First-principles data

Within LC-ωPBE-D3(BJ)/SMD//B3LYP-D4, the aqueous cleavage of the Ga-N bond of Ga(OH)2(H2O)-NHGa(OH)2(H2O) (a cluster model of GaN) by HBr (3 further explicit waters, etchant at 1 mol/L, its parts already together, a path on which the metal first binds the new group) (remark: this method missed its lab check; the metal has fewer neighbors than in many solids, so may react far more easily than its film; the metal may hold too few waters; ωB97M-V's barriers on metals are below measured ones; forms with a further bridge, which can be much lower, were left out) is found to have a free energy of activation ΔG_act (25 °C, max. rise from reactants or any prior minimum) of 65.2 kJ mol⁻¹ and a log10 of the Eyring rate constant per bond (s⁻¹) at 25 °C and 1 M preassociated etchant of 1.4.

HCl-mediated Y–O bond scission in the Y2O3 model cluster Y(OH)F(H2O)-OY(OH)2(H2O) in water (3 additional H2O treated explicitly, pre-associated etchant at 1 mol dm⁻³, initial addition of the new group to the metal as an alternative to the lowest route found) was studied in r²SCAN-D4/SMD//B3LYP-D4 (remark: this method missed its lab check; the metal has fewer neighbors than in many solids, so may react far more easily than its film; the metal may hold too few waters; ωB97M-V's barriers on metals are below measured ones; forms with a further bridge, which can be much lower, were left out), where its free energy of activation ΔG_act (25 °C, max. rise from reactants or any prior minimum) equals 48.1 kJ mol⁻¹.